Relaxed structures from a DFT study of Ni on Al's site in Al7BN8 (Cm)

They can include metastable forms and reference structures, such as a clean host or a free molecule. Learned potentials proposed many of the starting structures, and made any amorphous part.

A periodic cell (Al41B6N48Ni, charge -2, net moment 1 μB), relaxed in DD-RSH-CAM with forces of up to 0.18 eV/Å left:
96
Lattice="9.7657 0 0.0055 4.8829 -9.1373 0.0027 -0.0177 0 -10.5579" pbc="T T T"
N 3.13 -0.058 -10.552
Al 4.954 -6.129 -10.504
N 12.837 -6.091 -10.543
Al 4.858 -3.06 -10.549
N 7.987 -3.066 -10.538
Al 9.862 -3.062 -10.538
Al 4.962 -0.017 -10.53
Al 9.741 -0.008 -10.539
N 5.464 -4.567 -9.65
Al 7.36 -4.634 -9.659
Al 7.359 -1.57 -9.655
N 5.348 -7.658 -9.625
N 10.342 -7.602 -9.635
Al 12.244 -7.596 -9.64
Al 2.453 -4.61 -9.647
N 10.334 -4.614 -9.646
N 5.484 -1.564 -9.632
Al 2.476 -1.468 -9.629
N 10.356 -1.522 -9.632
Ni 7.447 -7.483 -9.49
Al 4.946 -7.621 -7.861
Al 4.949 -4.603 -7.868
Al 9.79 -4.576 -7.865
Al 4.933 -1.53 -7.858
Al 9.824 -1.546 -7.856
Al 9.787 -7.66 -7.84
N 12.766 -7.493 -7.773
N 3.015 -4.722 -7.802
N 7.888 -4.372 -7.782
N 7.908 -1.626 -7.825
N 3.025 -1.447 -7.78
N 7.929 -7.888 -7.573
Al 7.383 -6.134 -7.071
N 5.529 -6.107 -6.995
N 10.568 -6.112 -7.017
B 12.202 -6.126 -7.006
Al 2.479 -3.077 -6.983
N 5.679 -3.054 -7.025
N 10.408 -3.065 -7.001
B 7.34 -3.031 -7.02
N 0.798 -0.029 -6.99
B 2.453 -0.02 -6.952
N 5.533 -0.032 -6.978
Al 7.364 -0.012 -6.978
N 7.84 -3.003 -5.497
N 12.745 -6.122 -5.403
Al 4.879 -6.11 -5.288
N 7.991 -6.08 -5.272
Al 9.868 -6.099 -5.266
N 3.128 -3.065 -5.258
Al 5.001 -3.054 -5.266
Al 9.738 -3.074 -5.283
N 2.953 -0.054 -5.312
Al 0.106 -0.027 -5.253
Al 4.848 -0.026 -5.269
N 7.994 -0.007 -5.246
N 10.339 -7.652 -4.355
Al 12.228 -7.656 -4.365
N 5.474 -7.611 -4.358
Al 7.352 -7.581 -4.378
Al 2.521 -4.566 -4.379
N 5.491 -4.606 -4.372
N 10.436 -4.566 -4.408
Al 7.385 -4.53 -4.449
Al 7.371 -1.509 -4.358
Al 2.464 -1.602 -4.338
N 10.34 -1.579 -4.341
N 5.488 -1.52 -4.346
N 8.078 -4.206 -2.824
Al 4.909 -7.679 -2.59
Al 9.813 -7.596 -2.569
Al 5.005 -4.585 -2.579
Al 9.847 -4.514 -2.642
Al 4.95 -1.549 -2.567
Al 9.798 -1.543 -2.563
N 12.776 -7.722 -2.523
N 7.866 -7.537 -2.501
N 3.073 -4.469 -2.526
N 3.035 -1.692 -2.513
N 7.883 -1.297 -2.496
N 10.399 -6.063 -1.756
N 10.564 -9.129 -1.733
B 12.202 -9.135 -1.723
N 5.694 -6.18 -1.726
Al 12.238 -6.081 -1.711
N 5.543 -3.06 -1.705
B 2.463 -3.04 -1.698
Al 7.391 -2.976 -1.724
N 10.63 -3.044 -1.72
Al 2.476 -0.071 -1.659
N 0.637 -0.033 -1.72
B 7.205 -6.475 -1.56
N 7.867 -6.02 -0.359
N 2.977 -3.065 -0.112
N 7.842 -0.008 -0.133
Al 9.726 -6.107 -0.032

A periodic cell (Al41B6N48Ni, charge +1, net moment 4 μB), relaxed in DD-RSH-CAM with forces of up to 0.21 eV/Å left:
96
Lattice="9.7657 0 0.0055 4.8829 -9.1373 0.0027 -0.0177 0 -10.5579" pbc="T T T"
Al 4.997 -6.083 -10.551
N 12.888 -6.09 -10.535
N 8.012 -3.043 -10.535
Al 9.89 -3.047 -10.535
Al 5.02 -0.009 -10.543
Ni 7.359 -7.643 -9.711
Al 12.271 -7.584 -9.656
Al 7.365 -4.526 -9.657
N 5.448 -7.639 -9.64
N 10.356 -7.586 -9.627
Al 2.491 -4.603 -9.648
N 10.375 -4.596 -9.631
N 5.489 -4.545 -9.64
Al 7.366 -1.56 -9.645
Al 2.475 -1.5 -9.643
N 5.486 -1.549 -9.631
N 10.364 -1.498 -9.63
Al 4.94 -7.618 -7.857
Al 4.961 -4.583 -7.865
Al 9.842 -4.538 -7.861
Al 4.943 -1.519 -7.86
Al 9.827 -1.544 -7.856
N 7.854 -7.843 -7.76
Al 9.996 -7.578 -7.839
N 12.779 -7.491 -7.789
N 3.044 -4.709 -7.791
N 7.927 -4.436 -7.812
N 7.904 -1.653 -7.789
N 3.025 -1.406 -7.786
N 10.396 -9.13 -6.992
N 5.576 -6.115 -7.01
N 10.597 -6.056 -6.991
B 12.239 -6.071 -6.977
Al 2.498 -3.063 -6.971
N 5.708 -3.047 -7.013
B 7.33 -3.021 -6.984
N 10.426 -3.043 -6.989
B 2.433 -0.087 -6.953
N 0.817 -0.011 -7.009
Al 7.377 -0.011 -6.97
Al 7.397 -5.994 -6.937
N 12.756 -6.094 -5.404
N 7.858 -3.049 -5.406
N 2.965 -0.027 -5.397
Al 4.888 -6.1 -5.275
N 3.136 -3.055 -5.254
Al 5.011 -3.05 -5.254
Al 9.759 -3.049 -5.274
Al 4.865 -0.006 -5.265
N 8.011 -0.005 -5.254
N 8.025 -6.093 -5.245
Al 9.904 -6.086 -5.232
Al 0.123 -0.011 -5.247
Al 12.259 -7.653 -4.363
N 5.495 -7.596 -4.362
Al 7.373 -7.591 -4.366
N 10.376 -7.643 -4.358
N 5.5 -4.6 -4.364
Al 7.378 -4.597 -4.353
Al 2.499 -4.538 -4.361
Al 2.488 -1.578 -4.355
N 10.374 -1.556 -4.351
N 5.495 -1.501 -4.36
Al 7.375 -1.492 -4.36
N 10.383 -4.541 -4.349
Al 4.963 -7.629 -2.579
Al 9.844 -7.605 -2.576
Al 4.963 -4.556 -2.58
Al 9.851 -4.581 -2.571
Al 4.963 -1.538 -2.577
Al 9.842 -1.516 -2.573
N 12.808 -7.748 -2.519
N 7.923 -7.489 -2.525
N 7.928 -4.695 -2.523
N 3.046 -4.443 -2.519
N 3.042 -1.661 -2.519
N 7.924 -1.396 -2.517
N 10.6 -9.136 -1.736
N 5.716 -6.091 -1.744
B 7.343 -6.089 -1.74
N 10.437 -6.096 -1.713
Al 12.275 -6.094 -1.705
B 2.46 -3.049 -1.72
N 5.551 -3.046 -1.715
Al 7.388 -3.045 -1.701
N 10.6 -3.047 -1.729
N 0.665 -0.004 -1.72
Al 2.501 -0.01 -1.722
B 7.343 -0.003 -1.732
N 7.877 -6.068 -0.161
N 2.986 -3.049 -0.121
N 7.86 -0.003 -0.123
Al 9.777 -6.082 -0.006
Al 4.884 -3.044 -0.003
N 3.161 -0.032 0.001
Al 9.759 -0.012 -0.008

A periodic cell (Al41B6N48Ni, charge +2, net moment 3 μB), relaxed in DD-RSH-CAM:
96
Lattice="9.7657 0 0.0055 4.8829 -9.1373 0.0027 -0.0177 0 -10.5579" pbc="T T T"
N 8.008 -3.102 -10.536
Al 9.896 -3.076 -10.531
Al 5.045 -0.026 -10.548
Al 9.934 -6.125 -10.428
Ni 7.226 -7.834 -9.686
N 10.549 -7.661 -9.674
Al 12.392 -7.626 -9.671
Al 7.359 -1.564 -9.655
Al 2.473 -1.532 -9.68
N 5.315 -7.672 -9.646
N 8.22 -6.104 -9.574
Al 2.529 -4.606 -9.639
N 5.509 -4.569 -9.643
N 10.439 -4.565 -9.59
N 5.478 -1.58 -9.626
N 10.364 -1.518 -9.641
Al 7.351 -4.419 -9.451
N 8.302 -6.774 -8.331
Al 10.049 -7.506 -7.936
Al 4.949 -4.565 -7.855
Al 9.795 -1.558 -7.877
Al 4.945 -1.485 -7.852
Al 4.938 -7.606 -7.843
N 12.807 -7.478 -7.766
N 3.066 -4.701 -7.793
Al 9.84 -4.521 -7.832
N 7.892 -1.578 -7.797
N 2.986 -1.402 -7.754
N 7.901 -4.201 -7.681
N 10.358 -9.066 -7.021
Al 12.226 -9.106 -6.974
N 5.566 -6.094 -7.012
B 12.245 -6.063 -6.965
N 10.658 -6.028 -6.988
Al 7.369 -5.843 -6.996
Al 2.483 -3.116 -6.962
N 5.673 -3.007 -7.004
B 7.335 -2.957 -6.964
N 10.422 -3.023 -6.968
N 0.85 -0.057 -6.992
B 2.29 -0.453 -6.781
N 12.746 -6.095 -5.388
N 7.845 -3.001 -5.367
N 2.937 -0.086 -5.448
Al 4.865 -6.096 -5.292
N 8.008 -6.108 -5.316
Al 9.894 -6.094 -5.269
Al 4.985 -3.044 -5.258
Al 9.74 -3.043 -5.26
Al 4.865 -0.011 -5.297
N 7.971 -0.002 -5.251
N 3.11 -3.075 -5.246
Al 0.065 -0.024 -5.235
Al 7.331 -7.618 -4.486
N 5.472 -7.606 -4.386
N 10.333 -7.644 -4.362
Al 12.227 -7.649 -4.368
Al 2.467 -4.559 -4.363
N 5.489 -4.601 -4.377
Al 7.362 -4.58 -4.435
N 5.459 -1.496 -4.364
N 10.347 -4.557 -4.345
Al 2.462 -1.629 -4.322
N 10.359 -1.554 -4.342
Al 7.339 -1.483 -4.344
Al 4.917 -7.678 -2.608
Al 9.829 -7.612 -2.578
N 7.868 -7.462 -2.599
N 7.874 -4.786 -2.567
Al 9.83 -4.616 -2.571
Al 4.918 -4.547 -2.609
Al 4.944 -1.551 -2.582
Al 9.816 -1.542 -2.571
N 12.778 -7.755 -2.527
N 3.011 -4.466 -2.523
N 3.026 -1.685 -2.527
N 7.901 -1.434 -2.516
B 7.198 -6.124 -2.244
N 5.75 -6.118 -1.806
N 5.696 -0.018 -1.759
N 10.368 -6.112 -1.659
Al 12.236 -6.113 -1.702
B 2.446 -3.082 -1.72
N 5.531 -3.071 -1.724
Al 7.356 -3.084 -1.697
N 10.571 -3.076 -1.732
N 0.654 -0.021 -1.736
Al 2.482 -0.042 -1.73
B 7.323 -0.039 -1.726
N 7.869 -0.062 -0.172
N 2.992 -3.076 -0.134
N 3.196 -0.107 -0.051
Al 5.017 -6.098 0
N 12.923 -6.084 -0.005
Al 4.882 -3.061 -0.007
Al 9.74 -0.054 -0.029

A periodic cell (Al41B6N48Ni, charge +2, net moment 1 μB), relaxed in DD-RSH-CAM with forces of up to 0.24 eV/Å left:
96
Lattice="9.7657 0 0.0055 4.8829 -9.1373 0.0027 -0.0177 0 -10.5579" pbc="T T T"
Al 5.059 -0.032 -10.554
Al 5.011 -6.1 -10.549
N 8.008 -3.099 -10.537
Al 9.895 -3.075 -10.533
Al 9.93 -6.131 -10.431
Ni 7.294 -7.849 -9.674
N 10.546 -7.662 -9.672
Al 12.395 -7.622 -9.666
Al 7.363 -1.563 -9.653
Al 2.477 -1.542 -9.681
N 5.325 -7.658 -9.637
N 8.198 -6.128 -9.569
Al 2.524 -4.613 -9.642
N 5.51 -4.564 -9.641
N 10.426 -4.571 -9.59
N 5.482 -1.581 -9.624
N 10.367 -1.516 -9.638
Al 7.346 -4.413 -9.45
N 8.276 -6.773 -8.339
Al 10.047 -7.509 -7.935
Al 4.943 -4.566 -7.856
Al 9.797 -1.555 -7.874
Al 4.947 -1.487 -7.851
Al 4.949 -7.598 -7.847
N 12.809 -7.477 -7.763
N 3.058 -4.702 -7.796
Al 9.838 -4.518 -7.829
N 7.895 -1.577 -7.795
N 2.988 -1.405 -7.755
N 7.902 -4.2 -7.682
N 10.357 -9.067 -7.023
Al 12.227 -9.104 -6.973
N 5.564 -6.087 -7.006
B 12.244 -6.066 -6.966
N 10.652 -6.028 -6.992
Al 7.361 -5.832 -6.988
Al 2.482 -3.116 -6.963
N 5.672 -3.008 -7.003
B 7.334 -2.955 -6.964
N 10.421 -3.022 -6.966
N 0.851 -0.057 -6.99
B 2.29 -0.456 -6.782
N 12.741 -6.093 -5.387
N 7.842 -2.999 -5.368
N 2.937 -0.087 -5.449
Al 4.862 -6.093 -5.291
N 8.006 -6.106 -5.314
Al 9.891 -6.094 -5.27
Al 4.984 -3.044 -5.256
Al 9.738 -3.042 -5.258
Al 4.864 -0.01 -5.298
N 3.109 -3.076 -5.249
Al 0.063 -0.023 -5.236
N 7.97 -0.002 -5.25
Al 7.329 -7.618 -4.489
N 5.47 -7.605 -4.388
N 10.332 -7.643 -4.364
Al 12.225 -7.648 -4.367
Al 2.464 -4.557 -4.363
N 5.487 -4.6 -4.374
Al 7.36 -4.579 -4.433
N 5.457 -1.495 -4.364
N 10.344 -4.558 -4.346
Al 2.459 -1.631 -4.325
N 10.357 -1.553 -4.34
Al 7.337 -1.482 -4.343
Al 4.918 -7.674 -2.609
Al 9.829 -7.612 -2.581
N 7.867 -7.463 -2.605
N 7.874 -4.786 -2.566
Al 9.829 -4.616 -2.57
Al 4.918 -4.546 -2.605
Al 4.94 -1.55 -2.581
Al 9.817 -1.541 -2.567
N 12.78 -7.752 -2.528
N 3.009 -4.466 -2.524
N 3.022 -1.687 -2.533
N 7.903 -1.433 -2.515
B 7.196 -6.125 -2.246
N 5.75 -6.117 -1.806
N 5.701 -0.016 -1.763
N 10.366 -6.114 -1.659
Al 12.237 -6.112 -1.7
B 2.445 -3.083 -1.722
N 5.53 -3.068 -1.723
Al 7.356 -3.083 -1.698
N 10.57 -3.078 -1.733
N 0.654 -0.016 -1.733
Al 2.482 -0.039 -1.737
B 7.326 -0.037 -1.728
N 7.87 -0.059 -0.171
N 2.988 -3.084 -0.134
N 3.223 -0.134 -0.073
N 12.925 -6.086 -0.006
Al 4.88 -3.06 -0.006
Al 9.745 -0.043 -0.022

A periodic cell (Al41B6N48Ni, charge -3), relaxed in HSE06 with forces of up to 0.10 eV/Å left:
96
Lattice="9.7657 0 0.0055 4.8829 -9.1373 0.0027 -0.0177 0 -10.5579" pbc="T T T"
Al 9.669 -6.178 -10.515
Al 4.98 -6.139 -10.501
Al 4.857 -3.064 -10.548
N 7.99 -3.091 -10.531
Al 9.867 -3.083 -10.535
Al 4.98 -0.015 -10.528
Al 9.754 -0.025 -10.549
N 10.474 -7.648 -9.652
Al 7.364 -1.583 -9.661
N 5.267 -7.679 -9.63
Al 12.344 -7.613 -9.646
Al 7.367 -4.675 -9.625
N 5.463 -4.566 -9.644
N 10.334 -4.63 -9.643
Al 12.215 -4.616 -9.647
N 5.489 -1.576 -9.634
N 10.366 -1.535 -9.636
Al 2.488 -1.441 -9.635
Ni 7.591 -7.199 -9.349
Al 4.97 -7.62 -7.865
Al 9.741 -7.633 -7.922
Al 4.941 -4.592 -7.866
Al 9.775 -4.587 -7.871
Al 4.929 -1.516 -7.863
Al 9.817 -1.545 -7.863
N 12.784 -7.47 -7.75
N 3.012 -4.72 -7.805
N 7.878 -4.323 -7.758
N 7.904 -1.601 -7.827
N 3.02 -1.448 -7.787
N 7.904 -7.886 -7.56
Al 7.386 -6.117 -7.118
Al 12.237 -9.121 -6.985
N 5.525 -6.093 -6.991
N 10.563 -6.114 -7.026
B 12.194 -6.133 -7.015
Al 2.477 -3.076 -6.991
N 10.402 -3.069 -7.002
N 5.668 -3.041 -7.022
B 7.338 -3.021 -7.016
N 0.791 -0.035 -6.994
B 2.437 -0.008 -6.964
N 5.519 -0.005 -6.996
N 7.834 -2.992 -5.488
N 12.74 -6.119 -5.396
Al 4.872 -6.109 -5.289
N 7.985 -6.074 -5.286
Al 9.861 -6.105 -5.281
N 3.119 -3.065 -5.258
Al 4.994 -3.051 -5.268
Al 9.731 -3.082 -5.282
N 2.947 -0.051 -5.317
Al 0.098 -0.028 -5.259
Al 4.84 -0.014 -5.286
N 7.983 -0.005 -5.245
Al 7.38 -4.531 -4.455
N 5.467 -7.612 -4.36
Al 7.349 -7.576 -4.392
Al 12.224 -7.65 -4.36
Al 2.516 -4.57 -4.374
N 5.485 -4.604 -4.368
N 10.429 -4.574 -4.402
N 5.479 -1.512 -4.351
Al 7.364 -1.508 -4.355
N 10.333 -7.65 -4.348
Al 2.461 -1.596 -4.34
N 10.336 -1.583 -4.346
N 8.071 -4.22 -2.825
Al 4.899 -7.687 -2.59
Al 9.808 -7.605 -2.556
Al 4.994 -4.597 -2.574
Al 9.838 -4.536 -2.624
Al 4.942 -1.551 -2.567
Al 9.797 -1.557 -2.565
N 12.768 -7.729 -2.524
N 7.861 -7.538 -2.512
N 3.063 -4.474 -2.528
N 3.029 -1.702 -2.517
N 7.883 -1.313 -2.5
N 5.688 -6.19 -1.735
N 10.383 -6.078 -1.724
Al 12.227 -6.088 -1.7
N 5.54 -3.068 -1.711
N 10.63 -3.053 -1.722
B 2.464 -3.04 -1.692
Al 7.392 -2.995 -1.715
N 0.648 -0.044 -1.734
N 5.688 -0.007 -1.746
B 7.325 -0.019 -1.72
B 7.195 -6.488 -1.559
Al 2.493 -0.066 -1.648
N 7.842 -6.028 -0.362
N 7.862 -0.047 -0.163
N 2.979 -3.065 -0.117
N 12.877 -6.077 0.005
N 3.176 -0.042 0.003

A periodic cell (Al41B6N48Ni, charge -3), relaxed in DD-RSH-CAM with forces of up to 0.19 eV/Å left:
96
Lattice="9.7657 0 0.0055 4.8829 -9.1373 0.0027 -0.0177 0 -10.5579" pbc="T T T"
Al 9.678 -6.163 -10.521
Al 4.97 -6.139 -10.505
Al 4.864 -3.069 -10.548
N 7.992 -3.098 -10.532
Al 9.867 -3.078 -10.536
Al 4.982 -0.017 -10.527
Al 9.743 -0.023 -10.548
N 10.461 -7.644 -9.65
Al 2.45 -4.616 -9.652
Al 7.36 -1.593 -9.657
N 5.241 -7.677 -9.628
Al 12.339 -7.612 -9.645
Al 7.378 -4.684 -9.614
N 5.468 -4.574 -9.645
N 10.339 -4.62 -9.646
N 5.488 -1.578 -9.632
N 10.363 -1.531 -9.638
Al 2.486 -1.447 -9.637
Ni 7.633 -7.222 -9.352
Al 4.962 -7.621 -7.862
Al 9.75 -7.627 -7.907
Al 4.953 -4.59 -7.865
Al 9.762 -4.59 -7.876
Al 4.928 -1.514 -7.861
Al 9.817 -1.548 -7.864
N 3.02 -4.719 -7.805
N 7.903 -1.591 -7.823
N 3.018 -1.456 -7.787
N 12.78 -7.471 -7.747
N 7.869 -4.297 -7.745
N 7.898 -7.903 -7.578
Al 7.399 -6.112 -7.128
Al 12.234 -9.117 -6.98
N 5.533 -6.097 -6.998
N 10.566 -6.108 -7.019
B 12.197 -6.128 -7.011
Al 2.475 -3.081 -6.991
N 10.402 -3.071 -7.005
N 5.665 -3.031 -7.015
B 7.338 -3.004 -7.007
N 0.788 -0.04 -6.992
B 2.435 -0.021 -6.967
N 5.518 -0.005 -6.992
N 7.838 -2.98 -5.474
N 12.747 -6.114 -5.392
Al 4.881 -6.105 -5.294
N 7.99 -6.074 -5.292
Al 9.865 -6.1 -5.277
N 3.117 -3.063 -5.258
Al 9.735 -3.073 -5.287
Al 4.991 -3.048 -5.266
N 2.95 -0.054 -5.318
Al 0.097 -0.027 -5.259
Al 4.842 -0.013 -5.283
N 7.983 -0.001 -5.243
Al 7.383 -4.529 -4.458
N 5.466 -7.612 -4.362
Al 7.346 -7.578 -4.401
Al 12.224 -7.648 -4.362
Al 2.512 -4.565 -4.377
N 5.487 -4.601 -4.37
N 10.425 -4.567 -4.4
Al 7.36 -1.5 -4.353
N 10.334 -7.646 -4.348
Al 2.462 -1.594 -4.341
N 10.338 -1.578 -4.344
N 5.477 -1.511 -4.348
N 8.066 -4.238 -2.819
Al 4.9 -7.688 -2.592
Al 9.807 -7.603 -2.556
Al 4.995 -4.594 -2.577
Al 9.836 -4.532 -2.626
Al 4.941 -1.551 -2.565
Al 9.801 -1.552 -2.565
N 12.769 -7.73 -2.525
N 7.858 -7.545 -2.523
N 3.063 -4.476 -2.531
N 3.028 -1.698 -2.519
N 7.885 -1.32 -2.502
N 5.686 -6.192 -1.739
N 10.384 -6.075 -1.73
Al 12.227 -6.088 -1.7
N 5.542 -3.067 -1.712
N 10.629 -3.051 -1.722
B 2.465 -3.044 -1.693
Al 7.394 -3.002 -1.718
N 0.646 -0.041 -1.729
N 5.687 -0.006 -1.746
B 7.324 -0.021 -1.72
B 7.192 -6.491 -1.573
Al 2.49 -0.068 -1.648
N 7.833 -6.066 -0.358
N 7.853 -0.052 -0.159
N 2.983 -3.068 -0.115
N 12.87 -6.076 0.004
N 3.179 -0.053 0

A periodic cell (Al41B6N48Ni, charge -3), relaxed in DD-RSH-CAM with forces of up to 0.18 eV/Å left:
96
Lattice="9.7657 0 0.0055 4.8829 -9.1373 0.0027 -0.0177 0 -10.5579" pbc="T T T"
Al 9.673 -6.151 -10.527
Al 4.968 -6.132 -10.506
Al 4.859 -3.06 -10.548
N 7.993 -3.072 -10.536
Al 9.87 -3.072 -10.534
Al 4.979 -0.011 -10.526
Al 9.746 -0.021 -10.548
Al 2.451 -4.615 -9.653
Al 7.368 -4.649 -9.653
Al 7.359 -1.577 -9.658
N 5.253 -7.671 -9.626
N 10.445 -7.634 -9.65
Al 12.329 -7.605 -9.644
N 5.467 -4.568 -9.649
N 10.343 -4.614 -9.646
N 5.488 -1.572 -9.631
N 10.367 -1.525 -9.635
Al 2.487 -1.448 -9.633
Ni 7.497 -7.316 -9.416
Al 4.964 -7.624 -7.855
Al 9.738 -7.631 -7.903
Al 4.955 -4.595 -7.866
Al 9.765 -4.604 -7.88
Al 9.821 -1.554 -7.861
Al 4.93 -1.518 -7.86
N 12.783 -7.476 -7.75
N 3.025 -4.724 -7.808
N 7.867 -4.325 -7.768
N 7.908 -1.597 -7.83
N 3.021 -1.456 -7.782
N 7.911 -7.902 -7.52
Al 7.396 -6.134 -7.099
Al 12.235 -9.123 -6.98
N 5.535 -6.101 -6.993
N 10.575 -6.115 -7.017
B 12.2 -6.137 -7.012
Al 2.478 -3.086 -6.989
N 10.403 -3.08 -7.006
N 5.664 -3.041 -7.019
B 7.337 -3.025 -7.022
N 0.791 -0.043 -6.986
N 5.521 -0.011 -6.991
B 2.441 -0.018 -6.941
N 7.838 -2.992 -5.491
N 12.749 -6.119 -5.392
Al 4.879 -6.111 -5.29
N 7.987 -6.074 -5.277
Al 9.866 -6.104 -5.277
N 3.116 -3.068 -5.256
Al 4.992 -3.053 -5.266
Al 9.734 -3.083 -5.287
N 2.947 -0.067 -5.291
Al 0.096 -0.03 -5.255
Al 4.838 -0.018 -5.282
N 7.982 -0.007 -5.243
Al 7.383 -4.525 -4.457
N 10.336 -7.651 -4.351
Al 12.227 -7.651 -4.36
N 5.471 -7.615 -4.361
Al 7.352 -7.582 -4.385
Al 2.518 -4.573 -4.374
N 5.489 -4.605 -4.37
N 10.432 -4.573 -4.402
N 5.484 -1.516 -4.352
Al 7.366 -1.509 -4.354
Al 2.461 -1.605 -4.329
N 10.336 -1.586 -4.346
N 8.079 -4.199 -2.836
Al 4.903 -7.686 -2.592
Al 9.811 -7.601 -2.559
Al 4.997 -4.59 -2.576
Al 9.842 -4.528 -2.627
Al 9.799 -1.552 -2.567
Al 4.944 -1.549 -2.569
N 12.772 -7.723 -2.524
N 7.862 -7.537 -2.51
N 3.068 -4.474 -2.527
N 3.031 -1.701 -2.514
N 7.885 -1.307 -2.497
N 5.684 -6.188 -1.736
N 10.387 -6.074 -1.732
Al 12.226 -6.085 -1.702
N 5.543 -3.062 -1.709
B 2.465 -3.04 -1.689
Al 7.394 -2.986 -1.721
N 10.63 -3.047 -1.719
Al 2.488 -0.067 -1.652
N 0.646 -0.04 -1.728
N 5.686 -0.003 -1.744
B 7.322 -0.015 -1.716
B 7.199 -6.469 -1.571
N 7.856 -5.976 -0.399
N 7.856 -0.04 -0.157
N 2.983 -3.066 -0.113
N 12.87 -6.076 0.004
N 3.18 -0.066 -0.008
